Calculated properties

| Formula | Space group | Case | Method | Remark | Result |
|---|---|---|---|---|---|
| Cs3Ag3P2 | R-3m | neutral Cs vacancy (14-fold site), 32-atom cell, from the pure elements | r²SCAN+SOC | - | formation enthalpy 1.97 eV |
| ReCl2Br2 | Immm | neutral Br_i defect, 30-atom supercell, referenced to the pure elements | r²SCAN+D3(BJ) | - | formation enthalpy 2.16 eV |
| ordered Rb0.5K0.5HI2 | I422 | - | AM05 | - | shear modulus (VRH average) 3.70 GPa; aggregate Young's modulus Y (VRH) 9.51 GPa; max. Γ phonon freq. (computed cell) 894.2 cm-1; Poisson's ratio (Voigt–Reuss–Hill average) 0.285; vL (polycrystal) 1.890 km/s; S-wave velocity of the polycrystalline material 1.037 km/s |
| CuInGa3 | P21/m | (010) surface, 5.8 Å film | HSE06 | - | calculated band gap 0.00 eV |
| Ag4CuIn intermetallic | Amm2 | (010) surface plane, thickness t = 5.9 Å | HSE06 | - | calculated band gap 0.00 eV |
| Y8ZnAl2 | C2/m | (010) surface, 7.6 Å film | PBEsol | - | work function Φ 3.39 eV |
| Bi2GeO5 | Cm | As_O defect (site 3 of 4), substituted fraction x = 1/20 | PBEsol | - | d_avg (doped site to nearest atom) 2.349 angstrom; relative change in mean atomic volume 10.15 % |
| lead tin selenide (Pb3Sn2Se5) | - | (010)-oriented film, around 9 Å thick, {100} surface in the parent cubic setting, substitutional Mg on the outermost Sn sites | HSE06 | - | calculated smallest valence-to-conduction band gap at the same k-point 0.896 eV |
| Cu2SO5 | C2/m | P substituting for O (site 3 of 4), 1 in 20 | r²SCAN+D3(BJ)-ATM | - | net magnetic moment of the simulation cell (spin only) 5 μ_B; maximum spin magnetic moment on a single atom 0.693 μ_B |
| SnInSbTe4 | R3m | 2D form, thickness of 2 layers | HSEsol | - | calculated smallest valence-to-conduction band gap at the same k-point 0.684 eV |
| AgInBi intermetallic | Immm | (100) surface plane, thickness t = 6.2 Å | HSE06 | doubtful: it includes the strain energy of another functional's geometry | E_surf 0.51 J/m^2 |
| PbBPO5 | P3_121 | neutral Li_i defect, calculated in a cell of 24 atoms | PBEsol | - | calculated maximum gap around the Fermi energy 3.067 eV; calculated HOMO-LUMO gap 0.187 eV |
| barium gold germanide (BaAuGe) | P2_13 | Pt_Au defect, 12.5% Pt-doped | rev-vdW-DF2 | - | average DOS within approximately ±0.4 eV of the Fermi level 0.487 states/eV per atom |
| bixbyite In2O3 | - | Ti_In defect (site 1 of 2), substituted fraction x = 1/16 | MACE-MPA-0 (machine-learned potential) | - | energy of substitution -3.62 eV |
| CoPdZn2 | P4/mmm | - | PBEsol | - | average DOS within approximately ±0.2 eV of the Fermi level 0.597 states/eV per atom; average vF 3.135 10⁵ m/s |
| Mg2ScPd2 intermetallic | P-3m1 | (11-20) surface plane, thickness t = 9.0 Å | TM | doubtful: it includes the strain energy of another functional's geometry | E_surf 1.28 J/m^2 |
| Cs2OsCl5Br | I4mm | (100) surface, 10.9 Å film | r2SCAN | - | net spin moment 0.22 μ_B/atom |
| Au (311) surface | Im-3m | thickness t = 6.4 Å | HSE06 | - | average DOS within approximately ±0.2 eV of the Fermi level 0.249 states/eV per atom |
| Ti2TaNi2Al5 intermetallic | P4/mbm | (101) surface plane, thickness t = 7.1 Å | vdW-DF2 | - | average DOS within approximately ±0.2 eV of the Fermi level 0.841 states/eV per atom |
| ytterbium ruthenium phosphide (YbRu2P2) | I4/mmm | neutral V_P defect, calculated in a cell of 25 atoms | HSE06 | - | average DOS within approximately ±0.4 eV of the Fermi level 0.405 states/eV per atom |
| MgCd2STeSe | C2/c | - | HSE06 | - | calculated band gap 0.68 eV |
| TiRhCuAl intermetallic | F-43m | Zn_Al defect, substituted fraction x = 1/8 | rev-vdW-DF2 | doubtful: it includes the strain energy of another functional's geometry | energy of substitution 0.91 eV |
| NbMn2 intermetallic | P6_3/mmc | neutral V_Mn defect (site 2 of 2), 36-atom supercell, Nb-rich conditions | PET-OMat-S (machine-learned potential) | - | formation enthalpy 1.84 eV |
| spinel MgV2O4 | Fd-3m | Ru substituting for Mg, 1 in 4 | LDA | not the ground state; doubtful: it includes the strain energy of another functional's geometry | energy of substitution 6.49 eV |